Simulation summary

We ran r2SCAN meta-GGA on the (0001) surface of BaSn2Sb2 in R-3m and found that its ionization potential is 3.9 eV.
When Cu₃PdO₃ in C2/c, #15 is calculated with r²SCAN+U, the computed min. direct gap is 0.59 eV.